[r2SCAN+U+rVV10] PbCu2MnCl8 in P-1, No. 2: theoretical Eg^SOC = 0.00 eV